Compound & Case & Functional & Remark & Result \\
\hline
silicon & carbon–tellurium complex (C$_\text{i}$–Te$_\text{Si}$) & HSE06 & - & net spin moment at charge +2 0 μB \\
diamond (carbon) & carbon–aluminum complex (C$_\text{i}$–Al$_\text{C}$) & HSE06 & the host may rearrange around Al_C–C_i(-3) & net spin moment at charge -3 0 μB \\